When the P21/c monoclinic phase of Hf₀.₅Zr₀.₅O₂ with Ge dopants on 3.12% of cation sites and Ti co-dopants on 3.12% (fully relaxed, single Hf₁₅Zr₁₅GeTiO₆₄ SQS) is calculated with HSE06 on r2SCAN+rVV10 geometries (remark: not checked against measurements), the computed band gap (counting any defect levels) is 4.69 eV.